## orthorhombic Sn<sub>3</sub>GePb<sub>2</sub> (Imm2, orthorhombic)
GGA-PBE results
compression modulus: 32 GPa

## tetragonal Al<sub>4</sub>CoRh<sub>2</sub>Ru (P4mm, tetragonal), (001) biaxial strain, ε<sub>∥</sub> = -2.25%, ε<sub>⊥</sub> = 0
GGA-PBE results
DOS within ~0.2 eV of E<sub>F</sub>: 0.286 states/eV per atom
ΔE vs. the undeformed cell: 19.29 meV/atom
direction-averaged in-plane stress σ<sub>ip</sub> (positive for tension): -11.31 GPa

## La3GaN4 (Pm-3m)
GGA-PBEsol results
DOS within ~0.2 eV of E<sub>F</sub>: 0.350 states/eV per atom
modulus of rigidity (Hill average): 43.59 GPa
Hill-averaged Young's modulus: 117.7 GPa
elastic constant C<sub>11</sub>: 168.1 GPa
elastic constant C<sub>12</sub>: 111.5 GPa
elastic constant C<sub>44</sub>: 58.26 GPa

## monoclinic Ni<sub>7</sub>PtSi<sub>8</sub> (Cm, monoclinic), +3% strain along the [010] axis, no transverse cell relaxation
MACE-MPA-0 (machine-learned potential) results
ΔE vs. the undeformed cell: 5.768 meV/atom
uniaxial stress (tension positive): 4.817 GPa